Calculated properties

As2GeMg (space group Pna21) | DFT-r2SCAN (remark: without LO-TO splitting) | highest phonon wavenumber at q = 0 (without LO–TO splitting) 296 1/cm
antiperovskite OPbSr3 (space group Pm-3m), biaxial ε_∥ = +1%, (110) plane | DFT-r2SCAN (remark: without LO-TO splitting) | highest phonon wavenumber at q = 0 (without LO–TO splitting) 241 1/cm
AsBr2Cd4Sb (space group I-4) | DFT-PBEsol (remark: without LO-TO splitting) | highest phonon wavenumber at q = 0 (without LO–TO splitting) 231 1/cm
Ba3SnS4 (space group Pmm2) | DFT-HSE06 (remark: without LO-TO splitting) | highest phonon wavenumber at q = 0 (without LO–TO splitting) 245 1/cm
MgZn2Al2O6 (space group R3m) | SevenNet-l3i5 (machine-learned potential) (remark: without LO-TO splitting) | highest phonon wavenumber at q = 0 (without LO–TO splitting) 675 1/cm
AgAsBa (space group P-6m2) | DFT-PBEsol (remark: without LO-TO splitting) | highest phonon wavenumber at q = 0 (without LO–TO splitting) 173 1/cm
Ag4S3 (space group I41/amd) | DFT-HSE06 (remark: without LO-TO splitting) | highest phonon wavenumber at q = 0 (without LO–TO splitting) 347 1/cm
CaFr2I6Zn (space group P-3m1) | DFT-r2SCAN (remark: without LO-TO splitting) | highest phonon wavenumber at q = 0 (without LO–TO splitting) 213 1/cm